Crystal & System & Functional & Remark & log10 of the rate coefficient in 1/s at 200 °C & log10 of the rate coefficient in 1/s at 300 °C & log10 of the rate coefficient in 1/s at 400 °C \\
\hline
inward migration of O at the ZrSi2(021) surface with Si termination & axes c < a < b, the most weakly bound atom of an adsorbed layer of 9.8 O atoms/nm² (6 per cell), with the others left on the surface, from its most stable site on the surface to that up to 2.58 Å deep & r2SCAN+rVV10 + harmonic transition-state theory on rescaled rev-vdW-DF2 geometries and vibrations & not checked against measurements; magnetic, but relaxed without spin & 3.1 & 4.9 & 6.1 \\
H migration toward the interior of ruthenium at its stepped (10-15) surface & the most weakly bound atom of an adsorbed layer of 9.9 H atoms/nm² (10 per cell), with the others left on the surface, from its most stable site up to 2.15 Å deep to that 2.15 to 4.3 Å deep, no tunneling & BEEF-vdW + harmonic transition-state theory on rescaled rev-vdW-DF2 geometries and vibrations & not checked against measurements & 5.5 & 6.8 & 7.8 \\